DFT results

Formula; Space group; Method; Result; lab value
beta-tin nitride; No. 176; PET-OMat-S+D3(BJ) (machine-learned potential); "shear modulus (Hill average) 21.37 GPa; Young's modulus (Hill average) 60.30 GPa; elastic constant C11 147.0 GPa; elastic constant C12 104.0 GPa; elastic constant C13 68.45 GPa; elastic constant C33 244.2 GPa"; Sn3N4 (γ, spinel, Fd-3m): shear modulus 64 GPa (nanoindentation)
wurtzite CdSe; P63mc; DFT (r2SCAN); "shear modulus (Hill average) 14.82 GPa; Young's modulus (Hill average) 40.60 GPa; elastic constant C11 72.73 GPa; elastic constant C12 44.69 GPa; elastic constant C13 37.70 GPa"; shear modulus 15.3 GPa, Young's modulus 42 GPa, C11 74.1 GPa (hexagonal, single crystal, 298 K), C12 45.2 GPa (hexagonal, point group 6mm, single crystal), C13 38.9 GPa (hexagonal, single crystal, 298 K)